DFT results

interstitial H atom near the interface of Al2O3 with Al0.25Ga0.75N(0001), 5.0 Å into the Al0.25Ga0.75N from interface 2, the N face, (000-1), of Al0.25Ga0.75N against Al2O3, bonded to 1 N at charge +1, bonded to 1 Al + 2 Ga at charge -1 | TASK (remark: one site in one model; a metastable level in HSE06; the same calculation in HSE06 missed its lab check) | thermodynamic charge transition level ε(+1/0) referenced to the Al0.25Ga0.75N valence band maximum 3.53 eV | thermodynamic charge transition level ε(0/-1) referenced to the Al0.25Ga0.75N valence band maximum 1.54 eV
hexagonal germanium dioxide, hafnium-for-germanium substitution, charge +1, spin 1/2, about C1 symmetry, nucleus: Ge with 4 O at 1.73 to 1.76 Å, 3.59 Å from the atom with the most spin | DFT-HSE06 | ⁷³Ge quadrupolar coupling constant -18.2 MHz | asymmetry of the EFG tensor 0.22 | Voronoi spin population of the atom -0.001 electrons | p contribution to the site's PAW-sphere spin magnetisation -0.001 electrons
SiH3SiHSiH3 on the Si-terminated RhSi(011) surface (MnP type, axes b < a < c) with a precoverage of 12.6 Si per nm², periodic surface cell of 1.58 square nanometres | r2SCAN+rVV10//rev-vdW-DF2 (remark: the same calculation in rev-vdW-DF2 missed its lab check on clean surfaces; the search may have missed a lower arrangement of the layer) | energy of formation from SiH4(g) and H2(g) -0.94 eV
elementary step RhCl(PF3)2* → Rh(PF3)2* + Cl* on B-covered Rh(111) with 23.5 preadsorbed B atoms per nm², periodic surface cell of 1.57 square nanometres | RPBE//rev-vdW-DF2 (remark: the layer has a lower arrangement that the search missed; the surface itself rearranges; the search may have missed a lower arrangement of the layer; no saddle, and the path may rise further) | barrier along the proposed path, relative to the gas-phase reactant -2.37 eV
gaseous ScH(NEtMe)2, name: bis(ethylmethylamido)hydridoscandium | ωB97M-V//ωB97X-D3(BJ) (remark: not checked against measurements) | ionization energy without geometry relaxation 7.85 eV | AIE (cation rearranges) 7.13 eV | electron affinity E(optimized neutral) − E(optimized anion) 0.25 eV | vertical photodetachment energy of the anion 0.46 eV
reaction Ru(dmpd)2* → Ru(CH3C(CH2)CC(CH2)CH3)(dmpd)* + H* on Ru(10-11), dmpd: 2,4-dimethylpentadienyl | RPBE//rev-vdW-DF2 (remark: the barrier may be far too high, as the path may not begin at the reactant's lowest pose; the reactant is unbound in this method, so this means little) | activation barrier relative to the adsorbed reactant 0.93 eV
Q³ α-cristobalite SiO2(101) surface (4.9 SiOH nm⁻²), band of the O-H stretch of hydrogen-bonded OH bonded to Si (one mode per cell) at the reacting site after the step In-O-H* + HfCl4 → In-O-HfCl3* + HCl (earlier: InMe3 binds at O-H and loses Me as CH4, then H2O replaces the grafted group's Me with OH, releasing CH4 (twice)), slab model with a cell area of 1.6 nm² | rev-vdW-DF2 (remark: the product may have lower forms) | ⟨d⟩ of the stretching bonds 1.000 Å
HCOOH(ads) → COOH(ads) + H(ads) on acetylacetonate-covered Ir(211) (1.6 ligands/nm²), 1.82 nm² cell, acac: acetylacetonate | harmonic transition-state theory on optB88-vdW//rev-vdW-DF2 (remark: the same calculation in rev-vdW-DF2 missed its lab check on clean surfaces' barriers; the layer has a lower arrangement that the search missed; counts from the reactant's rearranged layer; the top may be too high, as its layer is in a higher form than the reactant's; the search may have missed a lower arrangement of the layer) | log₁₀(k_−1/s⁻¹), reverse step, per site with θ = 1 for each reacting adsorbate, T = 300 °C 0.0
the reaction 1/3 Ru3(CO)12(g) + 3/2 AlH(CH3)2(g) → RuAl(s) + 1/2 Al(CH3)3(g) + 4 CO(g) + 3/2 CH4(g) | optB88-vdW//rev-vdW-DF2 (remark: this method missed its lab check, putting depositions too far uphill) | electronic energy change of the reaction, ΔE 0.37 eV | free energy change of the reaction at 200 °C, 1 bar of each gas -2.24 eV | free energy change of the reaction at 300 °C, 1 bar of each gas -2.77 eV | free energy change of the reaction at 400 °C, 1 bar of each gas -3.28 eV
rs-AlN with 12.5 cation% Mg and 12.5 cation% Hf, fully relaxed, single Al36Mg6Hf6N48 SQS | r2SCAN+rVV10 (remark: this method missed its lab check) | energy relative to the wurtzite-type (B4) structure 215.7 meV per formula unit
SiCl2F* → SiCl2* + F* step on ZrSi2(021) with Si termination and axes c < a < b | harmonic transition-state theory on optB88-vdW//rev-vdW-DF2 (remark: the same calculation in rev-vdW-DF2 missed its lab check on barriers) | log₁₀ of the forward rate constant kf (s⁻¹) at 200 °C 2.6 | log₁₀ of the forward rate constant kf (s⁻¹) at 300 °C 4.3 | log₁₀ of the forward rate constant kf (s⁻¹) at 400 °C 5.5 | log₁₀(k_−1/s⁻¹), reverse step, per site with θ = 1 for each reacting adsorbate, T = 300 °C 3.8
monoclinic hafnium oxide in P21/c, No. 14, titanium-nitrogen pair (Ti_{Hf}–N_{i}), M_tot = 0 μ_B at q = -1, M_tot = 1 μ_B at q = -2, metastable state at q = -1 | DFT-HSE06 (remark: one charge is never the lowest (negative U); such values missed their lab check) | full width at half maximum of the emission band at 0 K for electron capture at charge -1 0.56 eV